Simulation summary

Within TDDFT on the F centre (PBE0, in an embedded cluster), wurtzite BeO (space group P63mc) is found to have a mean F-center absorption energy (TDDFT) of 5.89 eV, a TD-DFT energy of the lowest component of the F-centre absorption band of 5.72 eV and a F-centre absorption band splitting by time-dependent density functional theory of 0.26 eV.
rocksalt MgS was studied in TDDFT on the F centre (PBE0, in an embedded cluster), where its mean F-center absorption energy (TDDFT) equals 3.28 eV, its TD-DFT energy of the lowest component of the F-centre absorption band equals 3.28 eV and its F-centre absorption band splitting by time-dependent density functional theory equals 0.00 eV.
Within TDDFT on the F centre (PBE0, in an embedded cluster), Rb2CaF4 (space group I4/mmm) is found to have a mean F-center absorption energy (TDDFT) of 3.00 eV, a TD-DFT energy of the lowest component of the F-centre absorption band of 2.75 eV and a F-centre absorption band splitting by time-dependent density functional theory of 0.75 eV.
Cs2SrF4 (space group I4/mmm) was studied in TDDFT on the F centre (PBE0, in an embedded cluster), where its mean F-center absorption energy (TDDFT) equals 2.52 eV, its TD-DFT energy of the lowest component of the F-centre absorption band equals 2.27 eV and its F-centre absorption band splitting by time-dependent density functional theory equals 0.72 eV.